{"formula": "C", "sg": "Fd-3m", "case": "Na on C's site, charge 0, spin 3/2, about Td symmetry, nucleus: C with 4 C at 1.52 to 1.55 Å, 2.28 Å from the atom with the most spin, mean of 12 alike", "xc": "HSE06", "smallest-magnitude principal value of the ¹³C hyperfine tensor [MHz]": 10.4, "principal ¹³C hyperfine coupling constant of intermediate magnitude [MHz]": 10.4, "principal ¹³C hyperfine coupling constant of largest magnitude [MHz]": 15.2, "core spin-polarisation contribution to the ¹³C Fermi contact term [MHz]": -1.35}
{"formula": "4H-silicon carbide", "sg": "P6_3mc", "case": "Si_{C}–F_{i} pair, 4H polytype, charge 0, spin 1/2, on the hexagonal site of C, about Cs symmetry, nucleus: C with 4 Si at 1.86 to 1.90 Å, 3.17 Å from the atom with the most spin", "xc": "HSE06", "remark": "this charge is never the stable one", "smallest-magnitude principal value of the ¹³C hyperfine tensor [MHz]": 14.5, "principal ¹³C hyperfine coupling constant of intermediate magnitude [MHz]": 14.8, "principal ¹³C hyperfine coupling constant of largest magnitude [MHz]": 33.6, "core spin-polarisation contribution to the ¹³C Fermi contact term [MHz]": -6.40}